{"formula": "SrRh₂(P₂O₇)₂ (010)", "sg": "P1̄", "case": "top layer a half layer of SrRh, then O, from the bulk band edges", "xc": "r²SCAN", "electron affinity [eV]": 2.66}
{"formula": "CoSF (101)", "sg": "P2/m", "case": "top layer F, then S, from the bulk band edges", "xc": "r²SCAN", "electron affinity [eV]": 5.82}
{"formula": "ScSbSe3", "sg": "P21/m", "case": "(001) surface, ending in Se over Se and Sb, from the bulk band edges", "xc": "HSE06", "electron affinity [eV]": 4.36}
{"formula": "Cu₂Ga₂Se₃S (110)", "sg": "C2", "case": "top layer Se, then Ga, from the bulk band edges", "xc": "r²SCAN", "electron affinity [eV]": 4.41}
{"formula": "melilite-type Ba₂CuGe₂O₇ (110)", "case": "top layer Ba, then 2 O, from the bulk band edges", "xc": "r²SCAN", "electron affinity [eV]": 2.61}
{"formula": "MgCdSn2P4", "sg": "I-4", "case": "(110) surface, ending in CdSnP2 over MgSnP2, from the bulk band edges", "xc": "r2SCAN+rVV10", "electron affinity [eV]": 4.29}
{"formula": "SrSn(PO₄)₂ (311)", "sg": "C2/c", "case": "top layer a half layer of O, then a half layer of O and O, from the bulk band edges", "xc": "r²SCAN", "electron affinity [eV]": 3.58}
{"formula": "NaInS₂ (101̄4)", "sg": "R3̄m", "case": "top layer S, then NaIn, from the bulk band edges", "xc": "r²SCAN", "electron affinity [eV]": 3.40}
{"formula": "Gd2O3", "sg": "Ia-3", "case": "(110) surface, ending in Gd4O6 over GdO2, from the bulk band edges", "xc": "r²SCAN", "electron affinity [eV]": 0.82, "experiment": "Gd2O3 (Ia-3): electron affinity 2.5 eV"}
{"formula": "rock-salt LaN", "sg": "Fm-3m", "case": "(210) surface, ending in LaN over LaN, from the bulk band edges", "xc": "HSE06", "electron affinity [eV]": 2.26}
{"formula": "CsFeCl₄ (100)", "sg": "Pnma", "case": "top layer Cl, then Cs, from the bulk band edges", "xc": "HSE06", "electron affinity [eV]": 3.95}
{"formula": "LiAlSi (110)", "sg": "F4̄3m", "case": "top layer LiAlSi, then LiAlSi, from the bulk band edges", "xc": "HSE06", "electron affinity [eV]": 3.47}
{"formula": "DyZnPO (101̄1)", "sg": "R3̄m", "case": "top layer Zn, then P and O, from the bulk band edges", "xc": "r²SCAN", "remark": "4f levels left out", "electron affinity [eV]": 2.37}
{"formula": "BeSe (001)", "sg": "P4₂/mnm", "case": "top layer BeSe, then BeSe, from the bulk band edges", "xc": "HSE06", "electron affinity [eV]": 2.57}
{"formula": "NaBr·2H2O", "sg": "P21/c", "case": "(100) surface, ending in 2 H over Br, from the bulk band edges", "xc": "HSE06", "electron affinity [eV]": 1.33}
{"formula": "Ca₂CuF₈ (110)", "sg": "C2/m", "case": "top layer F, then Cu, from the bulk band edges", "xc": "r²SCAN", "remark": "The electron affinity lies outside the usual range, so it may be wrong", "electron affinity [eV]": 9.84}
{"formula": "AgGeTaO5", "sg": "C2/c", "case": "(110) surface, ending in O over AgGe, from the bulk band edges", "xc": "HSE06", "electron affinity [eV]": 3.59}
{"formula": "Ba₂NH (101̄1)", "sg": "R3̄m", "case": "top layer a half layer of H, then Ba, from the bulk band edges", "xc": "HSE06", "electron affinity [eV]": 0.42}
{"formula": "BaYCuS₃ (011)", "sg": "Cmcm", "case": "top layer Cu, then S, from the bulk band edges", "xc": "HSE06", "electron affinity [eV]": 3.80}
{"formula": "Cu2InGaTe4", "sg": "I-4", "case": "(110) surface, ending in Te over CuGa, from the bulk band edges", "xc": "HSE06", "electron affinity [eV]": 3.95}
{"formula": "HgCd2S3", "sg": "Cc", "case": "(13-3) surface, ending in HgCd2S3 over HgCd2S3, from the bulk band edges", "xc": "r2SCAN+rVV10", "electron affinity [eV]": 5.24}
{"formula": "La₅Si₃O₁₃ (101̄0)", "sg": "P6₃/m", "case": "top layer 2 O, then SiO, from the bulk band edges", "xc": "r²SCAN", "electron affinity [eV]": 3.67}
{"formula": "monoclinic PrSc₃(BO₃)₄ (001)", "case": "top layer O, then O and B, from the bulk band edges", "xc": "HSE06", "remark": "4f levels left out", "electron affinity [eV]": 1.54}
{"formula": "Na₆(PO₄)₂·H₂O (101)", "sg": "C2/c", "case": "top layer NaO, then Na, from the bulk band edges", "xc": "HSE06", "electron affinity [eV]": 0.24}
{"formula": "C₄H₆ClCuN₁₀ (100)", "sg": "P2/c", "case": "top layer H, then N, from the bulk band edges", "xc": "HSE06", "electron affinity [eV]": 4.50}
{"formula": "InGa₂Sb₃ (010)", "sg": "Cc", "case": "top layer InGaSb, then Sb, from the bulk band edges", "xc": "HSE06", "electron affinity [eV]": 4.12}
{"formula": "perovskite BaZrS₃ (001)", "case": "top layer 2 S, then S, from the bulk band edges", "xc": "r2SCAN+rVV10", "electron affinity [eV]": 4.95}
{"formula": "NaGa(NH2)4", "sg": "P21/c", "case": "(010) surface, ending in 2 H (out of N6H4) over N (out of NaGaNH2), 2 H, H, NaGaH2 (out of NaGaNH2), H, N6H2 (out of N6H4), H and NaGaNH2, from the bulk band edges", "xc": "HSE06", "electron affinity [eV]": 1.93}
{"formula": "MgAl2Te4", "sg": "I-4", "case": "(001) surface, ending in half a plane of Al over 2 Te, from the bulk band edges", "xc": "r2SCAN+rVV10", "electron affinity [eV]": 4.08}
{"formula": "Zn2Sn2AsP3", "sg": "C2", "case": "(100) surface, ending in half a plane of AsP over ZnSn, from the bulk band edges", "xc": "r²SCAN", "electron affinity [eV]": 4.26}
{"formula": "51R-SiC (011̄2)", "sg": "R3m", "case": "top layer a half layer of Si₂C₂, then SiC (out of Si₃C₃), Si₄C₄ (out of Si₅C₅), Si₃C₂ (out of Si₃C₃) and Si₂C₂, from the bulk band edges", "xc": "r²SCAN", "electron affinity [eV]": 3.47, "experiment": "SiC (4H, P63mc): electron affinity 3.8 eV (approximate value)"}
{"formula": "Sr4CaTe5", "sg": "I4/mmm", "case": "(001) surface, ending in SrTe over SrTe and CaTe, from the bulk band edges", "xc": "HSE06", "electron affinity [eV]": 2.46}